First-principles data

1. N-decorated regular C-C bond near the interface of SiO2 on polar 4H-SiC faces, model 4, 1.1 Å deep in 4H-SiC, interface 1, Si-face (0001) 4H-SiC/SiO2: HSE06 (remark: one site in one model; one charge is only metastable; the defect moves or rebonds away from this site; this method missed its lab check) (+3/+2) charge transition level above the VBM of 4H-SiC -0.60 eV